Computed values

Formula; Space group; Case; Theory; Remark; Result
gaseous Mo(C6H6)(CO)3; -; from the crystal with space group P21/m, 2 formula units per primitive cell; rev-vdW-DF2; -; "dipole moment 6.41 D; lowest harmonic vibrational wavenumber 7 1/cm; Mo-C bond length (avg.) 2.233 angstrom"
P21/c-phase HfO2 with 12.5% of cation sites Gd, 6.25% of cation sites Ge and 3.12% of O sites vacant to compensate charge; -; cell and ions relaxed to zero stress, single Hf26Gd4Ge2O62 SQS cell; DFT-LDA; "not checked against measurements; a more distorted form of the stress-free monoclinic phase is lower"; "shortest edge length of the pseudo-cubic unit cell 5.094 angstrom; intermediate pseudo-cubic cell parameter 5.122 angstrom; largest pseudocubic lattice parameter 5.288 angstrom"
tantalum replacing one host atom in the outermost plane of the platinum (111) surface; -; -; BEEF-vdW on rescaled rev-vdW-DF2 geometries; the same calculation in rev-vdW-DF2 missed its lab check on pure metals; "substitution energy E_sub (Ta on the Pt site, elemental solid reference states) -2.43 eV; segregation energy relative to the equivalent site 4.6 Å below the surface (negative if this site is favored) 1.09 eV"
wurtzite InN; P63mc; O on N's site; HSE06 + a hydrogenic model with r2SCAN's band mass; "an unsure finite-size correction; this method missed its lab check"; "transition level ε(0/+1) measured from the VBM 0.68 eV; transition level ε(0/+1) measured down from the CBM 0.00 eV"